First-principles data

formula  symmetry  system  method  result
BaCoRhAs2  I-4m2  -  PET-OMat-S (machine-learned potential)  shear modulus (Hill average) 25.84 GPa; Young's modulus (Hill average) 68.05 GPa; elastic constant C11 110.2 GPa; elastic constant C12 18.60 GPa; elastic constant C13 54.57 GPa; elastic constant C33 82.30 GPa
Ta3W3Au2  R-3  2 + 2 superlattice  EAM (force field)  shear modulus (Hill average) 84.91 GPa; Young's modulus (Hill average) 228.4 GPa; Poisson's ratio (Hill average) 0.345; longitudinal speed of sound in a polycrystal 4.556 km/s; transverse speed of sound in a polycrystal 2.216 km/s; elastic Debye temperature 283.6 K